1. L12 ScAl3(111) surface, film thickness 9.4 Å: DFT-PBE (remark: doubtful) electronic DOS in a window of about ±0.2 eV centered on the Fermi energy 0.481 states/eV per atom
2. fcc Ru: DFT-r2SCAN electronic DOS in a window of about ±0.2 eV centered on the Fermi energy 1.069 states/eV per atom, mean magnitude of the group velocity on the Fermi surface 6.922 10⁵ m/s
3. Ti2WSi6(100) surface (C2/m), film thickness 8.1 Å: DFT-PBEsol electronic DOS in a window of about ±0.2 eV centered on the Fermi energy 0.469 states/eV per atom
4. FeB(001) surface (Pnma), film thickness 4.0 Å: DFT-PBEsol electronic DOS in a window of about ±0.2 eV centered on the Fermi energy 0.412 states/eV per atom, spin polarization P close to the Fermi level -34.32 %, largest atomic spin magnetic moment 2.312 μB